r2SCAN+rVV10//rev-vdW-DF2 gives the reaction CH3O* → HCHO* + H* on Mo(321) (remark: the same calculation in rev-vdW-DF2 missed its lab check) an energy barrier for the surface reaction from the adsorbed initial state of 0.70 eV.

LDA on r2SCAN+rVV10 geometries predicts that the 180° domain wall on the (10-10) plane in wurtzite Al0.750In0.250N (IDB*-type inversion domain wall (zigzag), one random occupation of a 216-site cell) (remark: not checked against measurements) has a domain wall energy per unit area of 248 mJ/m² and an average barrier to domain-wall displacement by one step with the wall constrained to stay planar of 540 mJ/m².